Calculated properties

Crystal, Symmetry, Case, Method, Remark, Formation energy [eV]
TaFeCo4, F-43m, "neutral Fe-on-Co antisite, 24-atom cell, from the pure elements", PET-OMat-S (machine-learned potential), -, -0.03
CaPd2GeSi, P4/nmm, "neutral Pd-on-Ca antisite, 30-atom cell, from the pure elements", DFT-PBEsol, -, 2.47
TaNb2Ir, P42/mmc, "neutral N interstitial, 32-atom cell, from the pure elements", DFT (r2SCAN), doubtful: the cell's symmetry or starting geometry may have kept it from a lower structure, 0.41
RhV8, "I4/mmm, tetragonal", "neutral antisite rhodium on the vanadium sublattice (next to 8 V), 27-atom supercell, Rh-rich conditions", DFT (r2SCAN), -, -1.62
ZnBeTe2, "P3m1, trigonal", "neutral antisite zinc on the tellurium sublattice (next to 1 Be and 3 Zn), 36-atom supercell, elemental reference states", PET-MAD-S 1.6 (machine-learned potential), -, 3.59
RhZnScO4, "Imma, orthorhombic", "neutral antisite zinc on the scandium sublattice, 28-atom supercell, elemental reference states", DFT (LDA), doubtful: it includes the strain energy of another functional's geometry, 6.08
GaZnPdRu, "F-43m, cubic", "neutral antisite zinc on the gallium sublattice, 32-atom supercell, elemental reference states", r²SCAN+rVV10, -, 0.70
ZnPd6Co, "P4/mmm, tetragonal", "neutral antisite palladium on the cobalt sublattice, 32-atom supercell, elemental reference states", DFT-PBEsol, -, -0.27
ordered In0.5Al0.5BN2, "Pm, monoclinic", "neutral antisite aluminum on the indium sublattice, 32-atom supercell, elemental reference states", DFT (r2SCAN), -, -4.04
Zn2Rb2OS2, "C2/m, monoclinic", "neutral oxygen monovacancy, 28-atom supercell, elemental reference states", r²SCAN+rVV10, -, 4.33
VSr3Si2O8, "P-3m1, trigonal", "neutral antisite vanadium on the silicon sublattice, 42-atom supercell, elemental reference states", BEEF-vdW, doubtful: it includes the strain energy of another functional's geometry, 2.13
Bi3ScSb2Te9, "P3m1, trigonal", "neutral copper in an interstitial position, 45-atom supercell, elemental reference states", N12, doubtful: it includes the strain energy of another functional's geometry, 0.47
Ti2V3Fe, R-3m, "neutral Fe-on-V antisite, 24-atom cell, from the pure elements", hybrid DFT (HSE06), doubtful: it includes the strain energy of another functional's geometry, 1.06
Zn3Cu3Pt2, "Pmmm, orthorhombic", "neutral zinc monovacancy (site 2 of 3), 32-atom supercell, elemental reference states", r²SCAN+SOC, doubtful: it includes the strain energy of another functional's geometry, 1.08
MnCaGe2O7, "C2, monoclinic", "neutral antisite manganese on the germanium sublattice, 33-atom supercell, elemental reference states", hybrid DFT (HSE06), -, 1.22
Ni2CoMgN, "P4/mmm, tetragonal", "neutral nitrogen monovacancy, 30-atom supercell, elemental reference states", DFT-PBEsol, -, 1.03